Computed values

We ran harmonic transition-state theory on rev-vdW-DF2 on the reaction Ru(C2H5)Cp(CO)2* + O* → Ru(cyclo[CCHCHCHCH])(C2H5)(CO)2* + OH* on Ru(0001) precovered with 7.5 O per nm² (1.59 nm² cell) (remark: this method missed its lab check on clean surfaces' barriers; an adsorbed state may be short-lived; a lower minimum lies just before the saddle; may be too fast, as any rise to the separated fragments isn't counted) and found that its log10 of the forward rate constant in s⁻¹ (200 °C, per site at unit coverages) is 9.8, its log10 of the forward rate constant in s⁻¹ (300 °C, per site at unit coverages) is 10.3 and its log10 of the forward rate constant in s⁻¹ (400 °C, per site at unit coverages) is 10.8.
We ran harmonic transition-state theory on RPBE//rev-vdW-DF2 on the reaction Mo((CH3)3CN)2(N(CH3)2)2* → Mo(CH3C(CH2)(CH3)N)((CH3)3CN)(N(CH3)2)2* + H* on Mo(110) precovered with 1.7 N(CH3)2 per nm² (1.75 nm² cell) (remark: may be too fast, as any rise to the separated fragments isn't counted; the reactant is unbound in this method, so this means little) and found that its log10 of the forward rate constant in s⁻¹ (200 °C) is 7.6, its log10 of the forward rate constant in s⁻¹ (300 °C) is 8.5 and its log10 of the forward rate constant in s⁻¹ (400 °C) is 9.2.